Calculated properties

We ran r2SCAN+rVV10 on Ba<sub>2</sub>LaS<sub>3</sub> [C2/m, no. 12] and found that its formation energy from the elements is -2.4 eV/atom.
We ran DFT-r2SCAN on ZrTi2Co3 [P4/mmm] and found that its calculated band gap is 0.0 eV.
When C<sub>6</sub>H<sub>14</sub>Cl<sub>4</sub>N<sub>4</sub> [Pnnm, no. 58] is calculated with r2SCAN+rVV10, the convex hull distance ΔE<sub>hull</sub> is 131 meV per atom, the cohesive energy per atom is 4.10 eV/atom and the mass per unit volume is 1.68 g/cm³.
We ran r2SCAN+rVV10 on Y3ScSb2 [Immm] and found that its R at λ = 450 nm is 39 %, its R at λ = 550 nm is 33 %, its R at λ = 633 nm is 34 % and its R at λ = 650 nm is 34 %.
We ran DFT-r2SCAN on YAgW<sub>2</sub>O<sub>8</sub> [P-1, no. 2] and found that its mean Ag Bader volume is 17.7 Å^3, its mean Y Bader volume is 12.6 Å^3, its mean W Bader volume is 9.3 Å^3 and its mean O Bader volume is 13.2 Å^3.
We ran r2SCAN+rVV10 on AlHTe [P1, no. 1] and found that its effective mass of electrons in the layer plane is 0.43 mₑ, its m<sub>e</sub>* (DOS) is 1.7 mₑ, its effective conduction band density of states (300 K) is 5.6e+19 per cm³, its energy separation between the two lowest conduction bands is 0.35 eV, its hole effective mass m<sub>p</sub>* is 2.7 mₑ and its in-plane hole mass is 3.0 mₑ.
When CaCuAl4 [Cmcm] is calculated with DFT-r2SCAN, the formation energy from the elements is -0.3 eV/atom.
When W(BO<sub>3</sub>)<sub>2</sub> [C2/m, no. 12] is calculated with r2SCAN+rVV10 shifted to the HSE06 gap, the refractive index in the long-wavelength limit is 2.00, the ε<sub>inf</sub> is 4.01, the n at 589 nm is 2.08, the long-wavelength Δn is 0.224, the 589 nm birefringence is 0.256 and the constringence is 18.
When Ca<sub>2</sub>Pd<sub>6</sub>As [R-3m, no. 166] is calculated with DFT-r2SCAN, the formation energy from the elements is -0.7 eV/atom.
When Sr<sub>2</sub>YF<sub>8</sub> [P-1, no. 2] is calculated with DFT-r2SCAN, the average net Bader charge per Sr atom is 1.73 e, the average net Bader charge per Y atom is 2.42 e and the average net Bader charge per F atom is -0.74 e.
When Hf4AlSi4 [C2/m] is calculated with DFT-r2SCAN, the absorptive part ε<sub>2</sub> of the interband dielectric function averaged from 800 to 2500 nm is 38.
When BaRu4P12 [Im-3] is calculated with DFT-r2SCAN, the number of electrons in occupied 5p states per Ba atom is 5.9, the centroid of the occupied Ba 5p PDOS (E<sub>F</sub> = 0) is -12.32 eV, the number of electrons in occupied 4d states per Ru atom is 7.5, the centroid of the occupied Ru 4d PDOS (E<sub>F</sub> = 0) is -1.93 eV, the number of electrons in occupied 3p states per P atom is 3.4 and the centroid of the occupied P 3p PDOS (E<sub>F</sub> = 0) is -3.59 eV.
When Pr2Ti2O7 [P21] is calculated with DFT-HSE06 (remark: 4f levels left out), the calculated minimum direct energy gap is 4.52 eV.
When Mg<sub>4</sub>PtGa<sub>3</sub> [Pmm2, no. 25] is calculated with DFT-r2SCAN, the interband part of Im ε(ω) at a photon energy of 0.5 eV is 90, the interband part of Im ε(ω) at a photon energy of 0.75 eV is 50, the interband part of Im ε(ω) at a photon energy of 1 eV is 39, the interband part of Im ε(ω) at a photon energy of 1.25 eV is 28, the interband part of Im ε(ω) at a photon energy of 1.5 eV is 24 and the interband part of Im ε(ω) at a photon energy of 2 eV is 32.
We ran r2SCAN+rVV10 on RbHBrF [Cm, no. 8] and found that its number of electrons in occupied 4p states per Rb atom is 6.0, its occupied Rb 4p band center relative to the valence band maximum is -8.74 eV, its number of electrons in occupied 1s states per H atom is 0.3, its occupied H 1s band center relative to the valence band maximum is -6.39 eV, its number of electrons in occupied 4p states per Br atom is 5.7 and its occupied Br 4p band center relative to the valence band maximum is -0.45 eV.
When BaPt<sub>2</sub>Sb<sub>2</sub> [P2<sub>1</sub>/m, no. 11] is calculated with DFT-r2SCAN, the average net Bader charge per Ba atom is 1.31 e, the average net Bader charge per Pt atom is -0.97 e and the average net Bader charge per Sb atom is 0.31 e.
We ran DFT-r2SCAN on ScMn3P2 [C2/m] and found that its number of electrons in occupied 3d states per Sc atom is 2.0, its centroid of the occupied Sc 3d PDOS (E<sub>F</sub> = 0) is -2.50 eV, its number of electrons in occupied 3d states per Mn atom is 5.9, its centroid of the occupied Mn 3d PDOS (E<sub>F</sub> = 0) is -2.41 eV, its number of electrons in occupied 3p states per P atom is 3.9 and its centroid of the occupied P 3p PDOS (E<sub>F</sub> = 0) is -4.86 eV.
We ran r2SCAN+rVV10 on vacancy-ordered double perovskite Rb2TiCl6 [Fm-3m] and found that its band-gap shift per unit pressure is -36.2 meV/GPa, its calculated ∂E<sub>g</sub>/∂(ln V) is 0.68 eV, its calculated logarithmic volume derivative of the minimum direct bandgap is 0.62 eV and its incompressibility K is 18.9 GPa.
When GeTe2 [C2/c] is calculated with r2SCAN+rVV10, the mean Ge Bader volume is 19.3 Å^3 and the mean Te Bader volume is 42.8 Å^3.
When Ti4CrAl3 [P4/mmm] is calculated with DFT-r2SCAN, the on-site magnetic moment m_Cr is -0.88 μB.
When La<sub>7</sub>Pt<sub>5</sub> [C2/m, no. 12] is calculated with DFT-r2SCAN, the width of the hyperbolic frequency range is 0.00 eV and the absorptive part ε<sub>2</sub> of the interband dielectric function averaged from 800 to 2500 nm is 41.
When HfTiGe [P-62m, no. 189] is calculated with DFT-r2SCAN, the mean Hf Bader volume is 16.7 Å^3, the mean Ti Bader volume is 12.3 Å^3 and the mean Ge Bader volume is 23.9 Å^3.
We ran DFT-r2SCAN on Ca2CuZn2As3 [P63/mmc] and found that its convex hull distance ΔE<sub>hull</sub> is 0.0 meV per atom, its cohesive energy per atom is 3.31 eV/atom and its mass per unit volume is 5.07 g/cm³.
When S<sub>2</sub>ICl [P-1, no. 2] is calculated with DFT-HSE06, the calculated minimum direct energy gap is 2.19 eV, the calculated band gap with SOC is 2.03 eV and the calculated smallest direct gap including spin–orbit coupling (SOC) is 2.20 eV.